Simulation summary

Cs2RbKCd4Sb4 in C2/m, at 6 GPa; r²SCAN (remark: doubtful: the cell's symmetry or starting geometry may have kept it from a lower structure); density: 6.241 g/cm³; mean distance to the nearest neighbour: 3.066 Å; shortest distance from Cs to its first shell of neighbours: 3.687 Å; longest distance from Cs to its first shell of neighbours: 3.907 Å; change in volume: -23.46 %
SrBaHfVO6 in F-43m, spins alternating (111) planes; GGA-PBEsol; density: 7.197 g/cm³; mean distance to the nearest neighbour: 2.119 Å
AgAu5In2 in Pmm2, #25; r²SCAN; density: 14.89 g/cm³; mean distance to the nearest neighbour: 2.906 Å; lattice constant a: 4.705 Å; lattice constant b: 6.059 Å; lattice constant c: 5.172 Å; mean distance from the Ag site to its 12 nearest neighbours: 2.965 Å
FePt2Ni4 in C2/m, #12; GGA-PBEsol; density: 13.39 g/cm³; mean distance to the nearest neighbour: 2.492 Å; lattice constant a: 8.496 Å; lattice constant b: 2.627 Å; lattice constant c: 7.585 Å; β of the conventional cell: 94.34 °